r²SCAN+rVV10 run on Ti5Co6Ni in Immm, (001) surface plane, film thickness 11.8 Å (remark: doubtful: it includes the strain energy of another functional's geometry) finished: surface energy = 2.67 J/m²
GGA-PBEsol run on WAl12 in Im-3, point defect Rh_W, substituted fraction x = 1/4 (remark: doubtful) finished: substitution energy = -1.64 eV
DFT-LDA run on ScMnGe in P4/nmm, (001) surface plane, film thickness 13.4 Å finished: work function = 3.29 eV
r²SCAN run on alpha-rhombohedral B, point defect Cr_B (7-fold site), substituted fraction x = 1/48 finished: substitution energy = 1.65 eV
MGGAC run on SrMg2CrN4 in Pmn2_1, point defect O_N (site 1 of 3), substituted fraction x = 1/16 finished: net spin moment of the cell = 0.976 μB, largest spin moment on one atom = 0.963 μB
GGA-PBEsol run on Pd8SnSb2 in C2/m, (100) surface plane, film thickness 13.8 Å finished: surface energy = 1.10 J/m²
r²SCAN run on Pt5Ni7 in C2/m finished: calculated band gap = 0.00 eV
MACE-MPA-0 (machine-learned potential) run on lautite (CuAsS), point defect Pb_As, substituted fraction x = 1/16 finished: substitution energy = 0.20 eV
PBEsol+SOC run on MgPtAs in F-43m, neutral Mg vacancy, 48-atom cell finished: density of states within about 0.4 eV of the Fermi level = 0.415 states/eV per atom
r²SCAN run on Ca5Zn2Al in Fmmm finished: lattice constant a = 11.11 Å, lattice constant b = 11.12 Å, lattice constant c = 15.45 Å
MS0 run on Ga2TeSe in C2/m (remark: doubtful) finished: mean electron effective mass = 0.31 electron masses
SCAN run on TiMo2TaSi4 in Pmm2, point defect W_Mo (next to 2 Mo, 6 Si and 4 Ta), substituted fraction x = 1/8 finished: density of states within about 0.4 eV of the Fermi level = 0.436 states/eV per atom
r²SCAN run on ZrPtZnIn, (110) film, around 9 angstroms thick, outermost indium swapped out for tin finished: calculated band gap = 0.00 eV
TM run on TiFeCuAl in F-43m (remark: doubtful: it includes the strain energy of another functional's geometry) finished: formation energy = -0.29 eV per atom
OFR2 run on Hf2SiGeO8 in I-4m2 finished: formation energy = -2.97 eV per atom
HISS run on NaLiZnSe2 in C2/m, (110) surface plane, film thickness 7.6 Å finished: calculated band gap = 3.54 eV
HSE run on RbKBi2O4 in C2, (100) surface plane, film thickness 6.5 Å finished: mean distance to the nearest neighbour = 2.201 Å, distance between the film's outermost nuclei = 4.950 Å, shortest distance between two atoms = 2.052 Å
HSE run on InGa6As7 in R3, neutral point defect Cu_i, 28 atoms per supercell, pure elements as reference (remark: doubtful: it includes the strain energy of another functional's geometry) finished: formation energy = 2.23 eV
GGA-PBEsol run on Ba2Au4AgZn3 in C222, point defect In_Zn (4-fold site), substituted fraction x = 1/9 finished: lattice constant a = 6.514 Å, lattice constant b = 6.634 Å, lattice constant c = 10.44 Å, mean distance from the doped site to its 4 nearest neighbours = 2.848 Å, change in volume per atom = 0.867 %
r²SCAN+rVV10 run on ZrWSi in Pnma, (100) surface plane, film thickness 10.4 Å (remark: doubtful: it includes the strain energy of another functional's geometry) finished: surface energy = 3.52 J/m²
GGA-PBEsol run on CaTiPbO5 in P-1 finished: hole mass (harmonic mean over directions) = 1.846 m_e
GGA-PBEsol run on Pb5CdS3Se3 in Pmm2, point defect I_S (site 1 of 3), substituted fraction x = 1/6 finished: calculated widest gap near the Fermi level = 0.261 eV, calculated gap between filled and empty levels = 0.000 eV
r²SCAN+rVV10 run on In8P3As5 in Cm, point defect Hg_In (site 6 of 6), substituted fraction x = 1/16 finished: substitution energy = 1.57 eV
GGA-PBEsol run on RhPt2 in I4/mmm, point defect Ni_Rh, substituted fraction x = 1/9 (remark: doubtful) finished: net spin moment of the cell = 3.024 μB, largest spin moment on one atom = 0.816 μB
BEEF-vdW run on Au6CuAl2 in Fmmm finished: density of states within about 0.2 eV of the Fermi level = 0.283 states/eV per atom
r²SCAN+rVV10 run on V5RuSi2 in P-4m2, neutral point defect v_Ru, 32-atom supercell finished: density of states within about 0.4 eV of the Fermi level = 0.709 states/eV per atom
HSE run on In2GaAlTe4 in C2, (100) surface, 7.0 Å film finished: ionization potential = 5.55 eV
optPBE-vdW run on Ba2Fe2OSe2F2 in I4/mmm, neutral point defect V_F, 36 atoms per supercell, pure elements as reference (remark: doubtful: it includes the strain energy of another functional's geometry) finished: formation energy = 5.23 eV
optPBE-vdW run on Hf2TiTe6 in C2/m, sheet, 2L finished: work function = 5.01 eV
HISS run on ScCuSSe in C2/m, (100) surface, 6.2 Å film finished: calculated smallest direct gap = 2.140 eV
HSE12s+SOC run on In5Ga3Te2Se6 in Cm, sheet, 2L (remark: doubtful) finished: ionization potential = 5.89 eV
AM05 run on zinc-blende SiGe, point defect Cu_Si, substituted fraction x = 1/27 (remark: doubtful) finished: net spin moment of the cell = 0.002 μB, largest spin moment on one atom = 0.000 μB